At the r2SCAN level, rhombohedral Y3Zn8In (R3m) shows a calculated bandgap energy of 0.00 eV.
At the HSE06 level, RbAgBiBr6 (C2) shows a calculated bandgap energy of 1.16 eV.
According to HSE06, tetragonal NaCu2AsSe4 (I-42m) has a calculated bandgap energy of 1.22 eV.
According to HSE06, orthorhombic K5I4Cl (Immm) has a calculated bandgap energy of 4.98 eV.
According to HSE06, cubic SrSn2 (Fd-3m) has a calculated bandgap energy of 0.00 eV.
At the r2SCAN+U+rVV10 level, monoclinic KMnICl2 (P21/m) shows a calculated bandgap energy of 4.35 eV.
According to HSE06, triclinic C20H24N2O10 (P-1) has a calculated bandgap energy of 3.08 eV.
At the HSE06 level, DyCrB4 (Pbam) (remark: 4f levels left out) shows a calculated bandgap energy of 0.00 eV.